Calculated properties

We ran non-spin-polarized r²SCAN+rVV10//rev-vdW-DF2 in VASP on the bond scission of adsorbed CH3CH2CH3 that gives CH3CH2CH2* and H* on molybdenum (111) (remark: the same calculation in rev-vdW-DF2 missed its lab check; these minima needn't be the lowest) and found that its forward reaction barrier relative to the local minimum directly before the TS is 0.556 eV and its reverse activation energy relative to the adjacent product-side local minimum is 0.469 eV.